Crystal & Symmetry & Case & Theory & Remark & Calculated energy gap [eV] \\
\hline
B1 Ba1 Br1 O3 Pb1 & P3, trigonal & (0001) in-plane biaxial strain of -2.4% & Hartree-Fock & doubtful: the k-points may have missed a band edge, or a crossing of bands & 11.12 \\